Calculated properties

| compound | space group | case | method | result | expt. |
|---|---|---|---|---|---|
| V3Si5Ge | C2 | - | r²SCAN | density 5.272 g/cm³; mean distance to the nearest neighbour 2.475 Å; lattice constant a 4.573 Å; lattice constant b 7.922 Å; lattice constant c 6.362 Å; β of the conventional cell 90.04 ° | - |
| SnSi₂O₆ | C222 | 33% unlike-species pairs, P2 ordering | SevenNet-0 (machine-learned potential) | volume 16.3 Å³/atom | - |
| MnGa₂PO₈ | Cmmm | - | r²SCAN | energy of formation -1.87 eV/atom | - |
| BP | P63/mmc | -0.75% biaxial strain in the (0001) plane | rev-vdW-DF2 | mean electron mass 0.48 m_e | unstrained BP (zincblende, F-43m): electron mass = 0.67 m_e (300 K) |